PbBi, (001) film, about 13 Å thick, with Sn for the outermost Pb by GGA-PBEsol => work function 4.42 eV
ZrC, (110)-oriented film, ~8 Å thick, outermost Zr replaced by Nb by GGA-PBE => work function 4.23 eV
Ni3In2Sb2(0 0 1) slab (C2/m), d_slab = 5.1 Å by WC => work function 4.28 eV
Al2GeI2, 2D form by GGA-PBE => work function 4.62 eV
NiSi, (001)-oriented film, ~11 Å thick by r²SCAN => work function 4.46 eV
NbAs (I41md), (110) surface, 3.6 Å film by GGA-PBE => work function 4.27 eV
TiSiGe (F222), (110) surface, 4.3 Å film by r²SCAN => work function 3.86 eV
AlB2-type LuB2 (P6/mmm), (11-20) surface, 8.0 Å film by rev-vdW-DF2 => work function 3.66 eV
Si3CGe2(1 0 0) slab (I-4m2), d_slab = 5.4 Å by GGA-PBEsol => work function 4.98 eV
hcp Co(10-10) slab (P63/mmc), d_slab = 12.8 Å by GGA-PBE => work function 4.74 eV; vs experiment: Co (P63/mmc): work function 5 eV (approximate mid-value of reported values)
ordered Ta0.25Nb0.75(1 1 0) slab (Fm-3m), d_slab = 11.7 Å by GGA-PBE => work function 4.57 eV
RuIrSi2, (110) film, about 15 Å thick by r²SCAN => work function 4.85 eV
PdZnAl4(11-20) slab (R-3m), d_slab = 8.3 Å by GGA-PBEsol => work function 4.47 eV
Hf2TaC3(0 0 1) slab (I4/mmm), d_slab = 13.7 Å by GGA-PBE => work function 3.32 eV
MoReS4 (C2/m), 2D form, 2 layers thick by r2SCAN+rVV10 => work function 4.54 eV
ordered Zr0.5Ti0.5Si2(1 1 0) slab (F222), d_slab = 8.6 Å by LDA => work function 4.20 eV
TiS2, aluminum at the titanium position (AlTi) in a sheet, 25% Al doping by LDA => work function 6.65 eV
LaCu2Si2(1 0 0) slab (I4/mmm), d_slab = 8.3 Å by GGA-PBE => work function 3.85 eV
RuIr (P-6m2), (11-20) surface, 8.1 Å film by GGA-PBE => work function 4.83 eV
NbWS2Se2 (Cm), 2D form, 4 layers thick by LDA (remark: doubtful) => work function 5.67 eV
NiGa2S4, neutral missing gallium atom (VGa) in a sheet, 28-site supercell by r²SCAN (remark: doubtful) => work function 6.58 eV
BaZrFe4P4(0 1 0) slab (C2/m), d_slab = 5.7 Å by GGA-PBE (remark: doubtful) => work function 3.50 eV
CuO(1 0 1) slab (P42/mmc), d_slab = 5.0 Å by PBE+D3(BJ) => work function 5.49 eV; vs experiment: CuO (C2/c): work function 5.34 eV (photoelectric threshold of semiconductor, surface possibly not fully clean)
HfN (P63/mmc), (10-10) surface, 10.9 Å film by MS2 => work function 3.82 eV; vs experiment: HfN (Fm-3m): work function 3.7 eV